Computed values

[HSE06] SmBi₂O₄Cl (P4/mmm, No. 123), conduction-band electrons: Seebeck coefficient S at T = 900 K and doping concentration 1e+18 cm⁻³ = -486 uV/K, Seebeck coefficient S at T = 900 K and doping concentration 1e+19 cm⁻³ = -291 uV/K, Seebeck coefficient S at T = 900 K and doping concentration 1e+20 cm⁻³ = -121 uV/K
[r²SCAN + SOC] NaI·2H₂O (P1̄, No. 2), holes: Seebeck coefficient S at T = 900 K and doping concentration 1e+18 cm⁻³ = 794 uV/K, Seebeck coefficient S at T = 900 K and doping concentration 1e+19 cm⁻³ = 596 uV/K, Seebeck coefficient S at T = 900 K and doping concentration 1e+20 cm⁻³ = 397 uV/K, Seebeck coefficient S at T = 900 K and doping concentration 1e+21 cm⁻³ = 194 uV/K
[HSE06 + SOC] rhombohedral lanthanum aluminium oxide, holes: Seebeck coefficient S at T = 900 K and doping concentration 1e+18 cm⁻³ = 882 uV/K, Seebeck coefficient S at T = 900 K and doping concentration 1e+19 cm⁻³ = 684 uV/K, Seebeck coefficient S at T = 900 K and doping concentration 1e+20 cm⁻³ = 486 uV/K, Seebeck coefficient S at T = 900 K and doping concentration 1e+21 cm⁻³ = 291 uV/K
[r²SCAN + SOC] BaTiGeO₅ (C2/c, No. 15), holes: Seebeck coefficient S at T = 900 K and doping concentration 1e+18 cm⁻³ = 874 uV/K, Seebeck coefficient S at T = 900 K and doping concentration 1e+19 cm⁻³ = 675 uV/K, Seebeck coefficient S at T = 900 K and doping concentration 1e+20 cm⁻³ = 477 uV/K, Seebeck coefficient S at T = 900 K and doping concentration 1e+21 cm⁻³ = 279 uV/K
[r²SCAN + SOC] Tl₃ScF₆ (Fm3̄m, No. 225), holes: Seebeck coefficient S at T = 900 K and doping concentration 1e+18 cm⁻³ = 774 uV/K, Seebeck coefficient S at T = 900 K and doping concentration 1e+19 cm⁻³ = 576 uV/K, Seebeck coefficient S at T = 900 K and doping concentration 1e+20 cm⁻³ = 378 uV/K, Seebeck coefficient S at T = 900 K and doping concentration 1e+21 cm⁻³ = 180 uV/K
[r²SCAN + SOC] Cu₂Al₂TeSe₃ (C2, No. 5), holes: Seebeck coefficient S at T = 900 K and doping concentration 1e+18 cm⁻³ = 738 uV/K, Seebeck coefficient S at T = 900 K and doping concentration 1e+19 cm⁻³ = 542 uV/K, Seebeck coefficient S at T = 900 K and doping concentration 1e+20 cm⁻³ = 349 uV/K, Seebeck coefficient S at T = 900 K and doping concentration 1e+21 cm⁻³ = 181 uV/K
[HSE06 + SOC] SrCaTeSe (R3m, No. 160), holes: Seebeck coefficient S at T = 900 K and doping concentration 1e+18 cm⁻³ = 581 uV/K, Seebeck coefficient S at T = 900 K and doping concentration 1e+19 cm⁻³ = 386 uV/K, Seebeck coefficient S at T = 900 K and doping concentration 1e+20 cm⁻³ = 209 uV/K, Seebeck coefficient S at T = 900 K and doping concentration 1e+21 cm⁻³ = 85 uV/K
[HSE06 + SOC] MgAlON (Pca21), electrons: Seebeck coefficient S at T = 900 K and doping concentration 1e+18 cm⁻³ = -496 uV/K, Seebeck coefficient S at T = 900 K and doping concentration 1e+19 cm⁻³ = -300 uV/K, Seebeck coefficient S at T = 900 K and doping concentration 1e+20 cm⁻³ = -126 uV/K